1. Ge5C (P21), +4.5% uniaxial strain along [010]: DFT-HSE06 calculated band gap 0.00 eV